Simulation summary

Formula	Space group	System	Theory	Theoretical band gap [eV]
Mn$_{2}$FeAl$_{3}$	P4/mmm, No. 123	+4.5% shear strain between [001] and [110]	PBEsol+DMFT	0.00
davemaoite (monocalcium silicate)	Pm$\bar{3}$m, No. 221	+1% uniaxial strain along [001]	HSE06	5.80
ScBiO$_{4}$	P2/c, No. 13	-	r²SCAN	1.56
Ba$_{2}$IrZnN	P4/mmm, No. 123	-2% uniaxial strain along [110]	HSE06	0.00